First-principles data

We ran PBEsol on a KHf2N3(101) slab (#139) and found that its VBM depth below vacuum is 3.16 eV.
We ran HSE06 on Ag2SiTe3 (#44) and found that its heat of formation is -0.14 eV atom⁻¹.